Calculated properties

PBE+D3(BJ) run on trigonal Sn4S5Se3 (P3m1, No. 156), Ta(Sn) (site 2 of 4), 8.33% Ta doping (remark: doubtful) finished: total spin moment per cell = 0.195 μ_B, max. atomic spin moment m_s = 0.050 μ_B
PBEsol run on HfSSe, neutral V(Se) in a sheet, calculated in a cell of 36 atoms (remark: doubtful) finished: total spin moment per cell = 0.470 μ_B, max. atomic spin moment m_s = 0.028 μ_B
PBE+rVV10L run on BiSbTe3, Sn(Sb) in a sheet, 1 of 4 replaced (remark: doubtful: the moment doesn't fit the electron count, so bands are partly filled on this k-mesh) finished: total spin moment per cell = 0.648 μ_B, max. atomic spin moment m_s = 0.094 μ_B
optB86b-vdW+U run on orthorhombic AlCrO2Cl2 (Pmm2, No. 25), N(O) (site 2 of 2), 12.5% N doping finished: total spin moment per cell = 11 μ_B, max. atomic spin moment m_s = 2.938 μ_B
r2SCAN+D3(BJ) run on tetragonal ZrHfBa2O6 (P4/mmm, No. 123), F(O) (next to 1 Hf and 1 Zr), 16.7% F doping (remark: doubtful: the moment doesn't fit the electron count, so bands are partly filled on this k-mesh) finished: total spin moment per cell = 0.833 μ_B, max. atomic spin moment m_s = 0.225 μ_B
PBE+D3(BJ) run on trigonal TiHf3S5Se3 (P3m1, No. 156), Bi(Ti), 1 of 4 replaced (remark: doubtful) finished: total spin moment per cell = 0.464 μ_B, max. atomic spin moment m_s = 0.046 μ_B
r2SCAN run on eitelite MgNa2C2O6, P(O), 1 of 24 replaced finished: total spin moment per cell = 1 μ_B, max. atomic spin moment m_s = 0.189 μ_B
PBE run on monoclinic Cd5Mg3Se2Te6 (Cm, No. 8), Sb(Te) (site 6 of 6), 1 of 18 replaced (remark: doubtful) finished: total spin moment per cell = 0.399 μ_B, max. atomic spin moment m_s = 0.071 μ_B
PBEsol run on tetragonal Al3PAs2 (I-4m2, No. 119), neutral Al(As), calculated in a cell of 30 atoms finished: total spin moment per cell = 2 μ_B, max. atomic spin moment m_s = 0.192 μ_B
PBEsol run on orthorhombic AlScN2 (Pna2_1, No. 33), neutral V(N) (site 1 of 2), calculated in a cell of 32 atoms finished: total spin moment per cell = 0.999 μ_B, max. atomic spin moment m_s = 0.101 μ_B
PBEsol run on β-silicon nitride, neutral V(N) (site 1 of 2), calculated in a cell of 28 atoms (remark: doubtful) finished: total spin moment per cell = 0.306 μ_B, max. atomic spin moment m_s = 0.043 μ_B
PBEsol run on ZnAl2O4 spinel (Fd-3m), neutral Zn vacancy, 28-atom cell finished: total spin moment per cell = 2 μ_B, max. atomic spin moment m_s = 0.349 μ_B